ordered Sn0.5Ge0.25Si0.25 (space group P3m1) by DFT-PBEsol -> cell volume per atom 27.7 A^3/atom